tetragonal SrCuPF (P4/nmm), keeping the SrCuAsF lattice / r²SCAN / lowest optical phonon at the zone centre (negative if imaginary) 76.82 cm⁻¹
trigonal Sn2SiC (P3m1) / PET-OMat-S (machine-learned potential) / volume 22.0 Å³/atom
monoclinic Mg3Pt6CoNi2 intermetallic (C2/m) / r2SCAN+rVV10 / net magnetic moment 0.39 μB/atom
monoclinic ordered Sr2SnSi0.5Ge1.5 (Cm) / r²SCAN / density of states within about 0.4 eV of the Fermi level 0.338 states/eV per atom / highest zone-centre vibration of the computed cell 338.1 cm⁻¹ / energy of mixing from Sr2SnGe2 and Sr2SnSi2 in the Cmmm structure 0.314 meV/atom
ZrRuSe (F-43m) / HSE / computed smallest direct gap 0.662 eV
orthorhombic yttrium cobalt ruthenium phosphide (Y2CoRu3P4) (C222), biaxial ε∥ = +2%, (001) plane / PBEsol+DMFT / largest lasting moment of a d shell in the paramagnet 0.372 μB / largest instantaneous moment of a d shell 1.452 μB / mass enhancement of the quasiparticles 1.354
tetragonal ordered Ge0.6Si0.4 (I41/amd) / HISS / volume 21.3 Å³/atom
Pt3Ag2Cu (P-3m1), +1% uniaxial strain along [11-20] / HSE / density of states within about 0.2 eV of the Fermi level 0.312 states/eV per atom / energy relative to the unstrained cell 0.968 meV/atom / uniaxial stress, positive in tension 2.210 GPa
CdI2-type VI2 (P-3m1), +3% uniaxial strain along [1-100] / LDA / lowest optical phonon at the zone centre (negative if imaginary) 96.13 cm⁻¹
L12 TiPd3 (Pm-3m), biaxial ε∥ = +1.5%, (111) plane / GGA-PBEsol / mean Fermi velocity 2.019 10⁵ m/s / energy relative to the unstrained cell 8.088 meV/atom / mean in-plane stress, positive in tension 5.761 GPa
monoclinic ordered Rb0.5K0.5SbS2 (C2), biaxial ε∥ = -0.8%, (001) plane / r²SCAN / lowest optical phonon at the zone centre (negative if imaginary) 39.31 cm⁻¹
La3ScO (Pm-3m) / r²SCAN / electron-phonon coupling constant λ 0.476 / electrons' mean free path at 300 K 4.627 nm